Computed values

GaTaAs (P4/nmm) / HSE12s / calculated bandgap: 0.00 eV
Ga5FeHf (P4/mmm), -3.6% strain applied along the [100] axis / LAK / N(E) within ~0.2 eV of EF: 0.296 states/eV per atom
ZnMgO2 (Pmn21) / DFT-r2SCAN / volume per atom: 12.3 Å3/atom
CaSr3K2Rb2Sb4 (Fmm2) / DFT-r2SCAN / electron effective mass: 0.25 mₑ